When W4Rh5Cu in Pmmm is calculated with r2SCAN, the mean Bader charge (W) is 0.75 e, the mean Bader charge (Rh) is -0.61 e and the mean Bader charge (Cu) is 0.07 e. We ran r2SCAN on cubic V-Pt-Au compound V₆PtAu in No. 200 and found that its mean Bader charge (V) is 0.73 e, its mean Bader charge (Pt) is -2.30 e and its mean Bader charge (Au) is -2.05 e. We ran r2SCAN on rhombohedral barium nickel antimonide BaNi₄Sb₂ in No. 166 and found that its mean Bader charge (Ba) is 1.16 e, its mean Bader charge (Ni) is -0.12 e and its mean Bader charge (Sb) is -0.34 e. We ran r2SCAN on ScSn2 in I41/amd and found that its mean Bader charge (Sc) is 1.43 e and its mean Bader charge (Sn) is -0.72 e. When monoclinic yttrium molybdenum nitride YMoN₃ in No. 15 is calculated with r2SCAN, the mean Bader charge (Y) is 2.14 e, the mean Bader charge (Mo) is 2.25 e and the mean Bader charge (N) is -1.46 e. We ran r2SCAN on monoclinic Mg-Rh-Au compound Mg₂RhAu₆ in No. 12 and found that its mean Bader charge (Mg) is 1.64 e, its mean Bader charge (Rh) is -0.44 e and its mean Bader charge (Au) is -0.47 e. We ran r2SCAN on monoclinic tin ruthenium selenide SnRuSe in No. 14 and found that its mean Bader charge (Sn) is 0.59 e, its mean Bader charge (Ru) is -0.17 e and its mean Bader charge (Se) is -0.42 e. When monoclinic strontium scandium oxide SrSc₂O₄ in No. 15 is calculated with r2SCAN, the mean Bader charge (Sr) is 1.61 e, the mean Bader charge (Sc) is 2.05 e and the mean Bader charge (O) is -1.43 e. When cubic Sc-Rh-Ga compound Sc₃Rh₄Ga₈ in No. 225 is calculated with r2SCAN, the mean Bader charge (Sc) is 1.52 e, the mean Bader charge (Rh) is -1.22 e and the mean Bader charge (Ga) is 0.04 e. We ran r²SCAN+U on tetragonal gallium hafnium molybdenum oxide GaHfMoO₆ in No. 102 and found that its mean Bader charge (Ga) is 2.04 e, its mean Bader charge (Hf) is 2.75 e, its mean Bader charge (Mo) is 2.71 e and its mean Bader charge (O) is -1.25 e. When orthorhombic cesium cadmium indium chloride CsCd₂InCl₆ in No. 63 is calculated with r²SCAN+rVV10, the mean Bader charge (Cs) is 0.85 e, the mean Bader charge (Cd) is 1.21 e, the mean Bader charge (In) is 0.82 e and the mean Bader charge (Cl) is -0.68 e. When cubic rubidium actinium plutonium oxide Rb₂AcPuO₆ in No. 225 is calculated with r²SCAN+U, the mean Bader charge (Rb) is 0.86 e, the mean Bader charge (Ac) is 2.31 e, the mean Bader charge (Pu) is 2.76 e and the mean Bader charge (O) is -1.13 e. When tetragonal Y-Ru-In compound Y₂RuIn₈ in No. 123 is calculated with r2SCAN, the mean Bader charge (Y) is 1.47 e, the mean Bader charge (Ru) is -0.91 e and the mean Bader charge (In) is -0.25 e. We ran r2SCAN on orthorhombic holmium osmium boride Ho₂OsB₆ in No. 55 and found that its mean Bader charge (Ho) is 1.66 e, its mean Bader charge (Os) is -0.13 e and its mean Bader charge (B) is -0.53 e. We ran r2SCAN on Ti3Nb3Sb2 in Pmm2 and found that its mean Bader charge (Ti) is 0.86 e, its mean Bader charge (Nb) is 0.09 e and its mean Bader charge (Sb) is -1.44 e. We ran r²SCAN+rVV10 on K2GeSeS2 in P-1 and found that its mean Bader charge (K) is 0.83 e, its mean Bader charge (Ge) is 1.31 e, its mean Bader charge (Se) is -0.96 e and its mean Bader charge (S) is -1.00 e.